DFT results

Task: estimate the DFT (r2SCAN) result for Zr$_2$Pd$_2$Sn in P4/mbm.
Answer: electrons per atom (filled shells, Sn 5p) 3.0 and band centre from the Fermi level (filled shells, Sn 5p) -3.25 eV